Computed values

At the r2SCAN level, RhZnP (space group Pnma) shows a volume of 14.2 Å³ per atom.

At the HSE06 level, Al3GaP4 (space group #31) shows a calculated band gap of 2.32 eV.